Computed values

Compound & Space group & Functional & D(EF) [per eV per atom] \\
\hline
tetragonal Y₂Pt₄ZnAl₃ & P4̄m2 & r²SCAN & 0.47 \\
orthorhombic Ca₃Pt₅Ga₆ & Pmmn & r²SCAN & 0.47 \\
monoclinic MgAu₃In & Cm & r²SCAN & 0.23 \\
rhombohedral Sc₂MgO & R3m & r²SCAN & 0.49 \\
Zn2InGa6 & C2/m & r²SCAN & 0.36 \\
monoclinic Fe₆Ga₂Al & C2/m & r²SCAN & 0.32 \\
monoclinic La₂Mg₃Pt₂Al & Cm & r²SCAN & 0.47 \\
monoclinic Ta₂PdSe₂S₄ & C2/m & r2SCAN+rVV10 & 0.050 \\